First-principles data

| compound | space group | case | theory | remark | result |
|---|---|---|---|---|---|
| reaction AlH3(N(CH3)3)* → AlH3* + N(CH3)3* on Al/Rh-terminated RhAl(110) precovered with 15.8 Al per nm² | - | surface cell area 1.01 nm² | rev-vdW-DF2 | this method missed its lab check on clean surfaces' barriers; the barrier may be too high, as the path starts above the reactants' lowest state; the surface itself rearranges | saddle-point energy with respect to the gaseous reactant -0.48 eV; coverage-induced shift of the transition-state energy from its clean-surface value, both relative to the gas phase 1.80 eV |
| otherwise saturated H/Si(001)-(2×1) surface | - | reaction Ga(CH3)2* + H* → GaCH3* + CH4(g) (elimination from an adsorbed fragment; the group's CH3 leaves with the other site's H, and its Ga atom bonds to that site) at the two atoms of one dimer (Si-Ga(CH3)2 and Si-H), 2.36 nm² supercell | transition-state theory on RPBE//r2SCAN+rVV10 | not checked against measurements | log₁₀(k/s⁻¹) for barrier crossing at 400 °C -1.9; log₁₀(k/s⁻¹) for barrier crossing at 600 °C 1.4; log₁₀(k/s⁻¹) for barrier crossing at 800 °C 3.5; log₁₀(k/s⁻¹) for barrier crossing at 1000 °C 5.0 |
| amorphous oxide of In and Zn in the atomic ratio 2:1 | - | O atom (bonded to 3 In and 1 Zn; 3.81 Å from the defect) at interstitial H (charge -1; as H on metal; nearest metals Zn at 1.8 Å, In at 1.9 Å, Zn at 2.3 Å, Zn at 2.9 Å and In at 3.5 Å) | LAK on r2SCAN geometries | such values missed their lab check; a learned potential made the glass; usually not the lowest form at this charge; the sign means little, as η is near 1 | ¹⁷O C_Q 2.80 MHz |
| pristine AlN(11-20) | - | reaction C3H8(g) → CH(CH3)2* + H* (dissociative adsorption; CH(CH3)2 goes to the Al atom and H to the N atom) at two bonded surface atoms (bare Al and bare N), 1.07 nm² supercell | r2SCAN+rVV10 | charges from the smooth valence density | transition-state Bader charge of the reacting nitrogen atom -2.17 e; transition-state Bader charge of the reacting aluminum atom 2.39 e; transition-state Bader charge of the reacting carbon atom -0.50 e; transition-state Bader charge of the reacting hydrogen atom 0.31 e |
| α-cristobalite SiO2(101) with 4.9 single silanols per nm² | - | band of the Hf-O stretch of O bonded to Hf and O (mixed with the bend of OH bonded to Hf and Si; 2 modes per cell) at the reacting site after the step O-HfCl3* + H2O2 → O-HfCl2(OOH)* + HCl (earlier: HfCl4 binds at O-H and loses Cl as HCl), 1.6 nm² cell | r2SCAN+rVV10 | the product may have lower forms | mean internuclear distance r of the bonds taking part in the stretch 2.045 angstrom; bond-parallel Cartesian force constant k∥ between the two bonded atoms 14.2 eV/Å² |
| an O vacancy with added 2 H near the interface of amorphous HfO2 on amorphous Al2O3 | - | 0.1 Å into the amorphous Al2O3 from interface 1 | r2SCAN | one site in one model; a metastable level in HSE06; a nearby site is lower; a lower state of another sort isn't counted; the same calculation in HSE06 missed its lab check | E(+2/+1) − EV, with EV of amorphous HfO2 3.94 eV |
| cubic Al1 Os1 | #221 | vacancy-mediated migration of Ir, occupying the Os lattice site, associated with a missing Os atom | PBEsol on r2SCAN geometries | the same calculation in r2SCAN missed its lab check; an upper bound | activation energy of diffusion at a fixed vacancy concentration 3.02 eV |
| cubic Al3 Sc1 | #221 | unsupported Ø 2.15 nm nanowire with [111] axial orientation, made, longitudinal transport at 300 K, one 151-atom Al113Sc38 unit per period | PBEsol on rescaled r2SCAN geometries | not checked against measurements; the k-mesh may miscount a channel | ballistic Landauer conductance 8.56 G₀; ballistic conductance per unit area 0.183 ×10¹⁵ S/m²; ballistic conductance per unit area relative to bulk 0.334; conductivity ratio σ/σ_bulk assuming equal, constant relaxation times 0.0796 |
| rock-salt PbSe | Fm-3m | interstitial Ta | r2SCAN+rVV10 | - | nearest-neighbour Ta–Se distance, charge state +5 2.44 angstrom; nearest-neighbour Ta–Se distance, charge state +4 2.46 angstrom |
| reaction Ru(acac)2(CO)2* → Ru(acac)2(CO)* + CO* on Ru(0001) precovered with 15.7 Zn per nm² | - | 1.59 nm² cell, acac: acetylacetonate | RPBE//rev-vdW-DF2 | the reactant is unbound in this method, so this means little | barrier height from the adsorbed reactant to the transition state 3.30 eV |
| hydroxylated m-HfO2(-111) (terminal OH 2.3 nm⁻², bridging OH 2.3 nm⁻²) | - | recoil ejection of OH from the surface, 8.009 eV center-of-mass recoil of OH along the outward normal, with its O atom 1.22 Å below the highest atom and 2 O-Hf bonds to the substrate, cell area 1.31 nm², T = 0 K, one trajectory | r2SCAN molecular dynamics | - | maximum magnitude of the restoring force acting on the outgoing OH 3.80 eV/Å; Δz(OH) at peak force 0.80 angstrom; off-normal angle of the OH trajectory as it gets clear of the surface 29 degrees; in-plane centre-of-mass kinetic energy of the OH group as it comes free 0.28 eV; KE_rot + KE_vib of OH as it clears the surface 0.02 eV; lattice kinetic energy as the departing OH clears the slab 0.46 eV |
| non-crystalline In–Ga–Zn oxide with [In]:[Ga]:[Zn] = 2:1:3 | - | Zn atom (neighbours O at 1.97, 1.99 and 2.06 Å; H at 1.63 Å; nearest metal Zn at 2.81 Å; 1.63 Å from the defect) at interstitial H (charge -1; as H on metal; nearest metals Zn at 1.6 Å, Zn at 1.7 Å, Zn at 2.8 Å, Zn at 2.8 Å and Ga at 3.0 Å) | r2SCAN | such values missed their lab check; a learned potential made the glass; usually not the lowest form at this charge | nuclear quadrupole coupling constant C_Q of ⁶⁷Zn 14.7 MHz; EFG asymmetry parameter η 0.06 |
| W2C | P-31m | interstitial Mg | r2SCAN | not checked against measurements | heat of solution of Mg from bulk magnesium 5.66 eV |
| amorphous LaAlO3 | - | reaction Al-O + CH3OH → Al-OCH3 + H-O of one molecule with one Al-O bond, at one 1.81 Å bond picked as typical, with the attacked Al bonded to 4 O, and the leaving O to 2 Al and 2 La at angles of 94°, 97° and 158° to the bond | r2SCAN+rVV10 | this method missed its lab check on reaction energies; a learned potential made the glass; other bonds change too; the search is unsure in glasses with a metal; the attacked bond doesn't fully break | overall reaction energy from the free gas molecule and guest-free glass to the product (negative if downhill) 1.87 eV |
| layered hexagonal Al0.67Sc0.33N co-doped with 2.08 cat% Ca and 2.08 cat% Si, held flat | - | 0 GPa, Al30Sc16SiCaN48 quasirandom supercell, single configuration | PBEsol | not checked against measurements | lattice parameter a 3.449 angstrom; unit-cell parameter c 4.268 angstrom |
| clean NiO(100) slab | - | etch step *OH + *OH → *O + H2O(g) (H2O forming from OH and a neighbouring OH; once the site has reacted with 2 HF), 1.38 nm² surface cell | ωB97M-V//r2SCAN+rVV10 | not checked against measurements; no Hubbard U; the initial surface may have a lower form; the reference surface relaxed to a lower form | overall reaction energy to the desorbed products 0.98 eV |
| bixbyite Y2O3 | - | pair made of the H interstitial and a substitutional Ca impurity at the Y site, charge -1, spin 1/2, on the Y site with 6 O at a mean 2.28 Å, about C1 symmetry, nucleus: O with 4 Y at 2.26 to 2.31 Å and 1 H at 2.50 Å, 2.5 Å from the atom with the most spin | PBEsol on HSE06 geometries | this charge is never the stable one | isotropic ¹⁷O hyperfine constant A_iso -11.7 MHz; A_dip(¹⁷O) (A∥ = A_iso + 2A_dip) -9.55 MHz; ¹⁷O NQCC -0.83 MHz; local spin population from Voronoi analysis 0.060 electrons |
| aqueous oxidation of the Si-Sb bond of SiH2(OH)-SbH2 (a cluster model of antimony-doped silicon) by H2O2 with NH3 | - | 3 additional explicit water molecules, 1 M preassociated etchant, stepwise oxidation | ωB97M-V/SMD//B3LYP-D4 | this method missed its lab check | Gibbs energy of activation at 25 °C taken as the largest increase from the reactants or any preceding minimum 48.4 kJ/mol; log10 of the reaction rate per bond in 1/s from the Eyring equation at 25 °C with the preassociated etchant complex at 1 M 4.3 |
| slab model of the orthorhombic Pca21 ZrO2 (001) surface (free-standing, 6 cation layers) | - | P ∥ c, 1×2 lateral cell, 2 OH⁻ on the positive end and 2 H⁺ on the negative end, 1 Zr replaced by La and 1 O replaced by F per 53 Å² cell, dopants in cation layer 1 counted from the negative face | LDA on r2SCAN+rVV10 geometries | not checked against measurements | solution energy of La taking up hexagonal La2O3 and HF and giving off monoclinic ZrO2 and H2O -2.783 eV per La |
| non-crystalline In–Ga–Zn oxide with [In]:[Ga]:[Zn] = 1:4:1 | - | O atom (neighbours Ga at 1.86 Å (which has 4 O), Ga at 1.88 Å (4 O), Ga at 1.92 Å (4 O)), quenched sample no. 2, free of defects, convolved with a 1 eV broadening function, energies calibrated on the observed peak of ZnO | r2SCAN with a full core hole | not checked against measurements; a learned potential made the glass | cross section at the 1st of 3 maxima in the O K-edge NEXAFS spectrum 1.18 Mb; O K-edge XAS peak cross-section (peak 2 of 3) 1.03 Mb; O K-edge absorption cross section at the 3rd of 3 peaks 0.51 Mb |
| surface reaction TaI5* → TaI4* + I* on aluminum-terminated Al3Ta(110) precovered with 5.0 C2H5/nm² | - | surface cell area 1.4 nm² | optB88-vdW//rev-vdW-DF2 | the same calculation in rev-vdW-DF2 missed its lab check on clean surfaces' barriers; the layer rearranges into a higher form than its reference, and a lower one may exist; any barrier to entering the layer is left out | saddle-point energy with respect to the gaseous reactant -0.49 eV |
| Mg1 O1 | - | Sn hopping between interstitial positions, path: the lowest for long-range travel, charge +2 | PBEsol | not checked against measurements | ΔP_min, lowest principal value of the transition-state elastic dipole tensor less the orientational average of the ground-state one (P > 0 for expansion) -5.6 eV; ΔP2 (ΔP1 ≤ ΔP2 ≤ ΔP3), principal values of the saddle-point elastic dipole minus the orientation-averaged ground-state dipole, positive = expansive 5.0 eV; largest eigenvalue of ΔPij = Pij(saddle) − ⟨Pij(ground state)⟩ averaged over orientations (positive for lattice expansion) 15.6 eV |
| reaction of Si(OCH3)4 with HCOOH to form Si(OCH3)3(OCHO) and CH3OH in the gas phase | - | - | ωB97X-D3(BJ) | - | r(Si–O) for the bond formed in the first product 1.68 angstrom; first-product Mayer bond order for the newly created Si–O bond 1.07; Hirshfeld charge q(Si) in the first product 0.57 e; r(H–O) for the bond formed in the second product 0.96 angstrom; Mayer bond order (MBO) of the newly formed H–O bond in the second product 0.98 |
| the aqueous oxidation of the Si-H bond of Si(SiH3)(PH2)(OH)-H (a cluster model of silicon with phosphorus) by peracetic acid | - | 3 further explicit waters, etchant at 1 mol/L, multistep oxidation | ωB97M-V/SMD//B3LYP-D4 | this method missed its lab check; in ωB97M-V/SMD it lies below a neighboring minimum, so is no barrier from that side | ΔG_TS1 referenced to the separate reactants (Si–O bond making and H transfer, T = 25 °C) 65.8 kJ/mol |